First-principles data

(In, F) co-substituted perovskite SrHfO$_3$ (1 In on Hf sites and 1 F on O sites per 8 formula units), zero-stress geometry in P1, lowest-energy atomic arrangement found, axes chosen so that a$_{pc}$ ≤ b$_{pc}$ ≤ c$_{pc}$ by PBEsol on r2SCAN+rVV10 geometries (remark: not checked against measurements) -> mean Born dynamical charge of indium in the a direction 3.72 e, average Born effective charge of In along the b axis 3.76 e, average dynamical effective charge of indium in the c direction 3.20 e, mean Born dynamical charge of oxygen in the a direction -2.69 e, average Born effective charge of O along the b axis -2.69 e, average dynamical effective charge of oxygen in the c direction -2.58 e